Simulation summary

- amorphous SiO2 surface model (OH coverage = 4.1 nm⁻²), band of the scissor of CH2 bonded to C and N (mixed with the antisymmetric deformation of CH3 bonded to C; 2 modes per cell) at the reacting site after the step O-H* + O-Hf(NEtMe)3* → (O)2Hf(NEtMe)2* + HNEtMe (earlier: Hf(NEtMe)4 binds at O-H and loses NEtMe as HNEtMe), 1.5 nm² supercell: r²SCAN+rVV10 (remark: one small patch, and a learned potential made the glass; the product may have lower forms) share of the named motion in the band 55 %
- 4H-SiC in P63mc, Ga on C's site, on the 2b site with 4 Si neighbours at a mean 1.88 Å: DD-RSH-CAM (remark: a charge may not be stable; this method missed its lab check) transition level above valence band (+3/+2) 0.16 eV, transition level below conduction band (+3/+2) 3.18 eV